crystal & symmetry & case & theory & remark & formation energy per atom [eV/atom] & observed \\
\hline
N2 Ta1 V1 & #187 & - & PET-MAD-S 1.6 (machine-learned potential) & - & -1.35 & - \\
Cu1 Nb1 O3 & #167 & - & SevenNet-0 (machine-learned potential) & - & -1.84 & - \\
Na1 O4 Ti1 W1 & #156 & - & LDA & doubtful: it includes the strain energy of another functional's geometry & -2.49 & - \\
lithium bismuthide & #194 & - & RPBE & doubtful: it includes the strain energy of another functional's geometry & -0.50 & Li3Bi (Fm-3m): formation enthalpy -232.3 kJ/mol, or -0.6019 eV/atom \\
O12 Si3 Ti1 Zr2 & #3 & - & MACE-MPA-0 (machine-learned potential) & - & -3.09 & - \\
ordered InAs0.2Sb0.8 & #160 & - & rSCAN & doubtful: it includes the strain energy of another functional's geometry & -0.25 & - \\
ordered Al0.5In0.5P0.25As0.75 & #6 & - & MACE-MPA-0 (machine-learned potential) & - & -0.37 & - \\
Mo2 S6 W1 & #8 & sheet, 1-layer slab & PBE+D3(BJ) & - & -0.89 & - \\
Al10 C3 Ga2 & #5 & - & SevenNet-l3i5 (machine-learned potential) & - & 0.26 & - \\
C1 Si3 & #160 & - & PBEsol & - & 0.26 & - \\
Mg4 O8 Pb1 Sn1 & #216 & - & PBEsol+D3(BJ) & doubtful: it includes the strain energy of another functional's geometry & -2.20 & - \\
Ca1 Cd1 I4 & #10 & sheet, 1-layer slab & PBE+D3 & doubtful: it includes the strain energy of another functional's geometry & -1.42 & - \\
Sc3AlInN5 & P2/m & - & PBE & doubtful: it includes the strain energy of another functional's geometry & -1.44 & - \\
β-Ge3N4 & P63/m & - & LDA & doubtful: it includes the strain energy of another functional's geometry & -0.33 & Ge3N4 (phase not stated): formation enthalpy -15.7 kcal/mol (298 K) \\
HfMoSi & Pnma & - & PBEsol & - & -0.75 & - \\
Ir2 Ni1 Ru1 Si8 & #10 & - & PBE & - & -0.41 & - \\